Al3GaP2As2 (Cmm2); GFN1-xTB (tight binding); volume: 21.8 Å³ per atom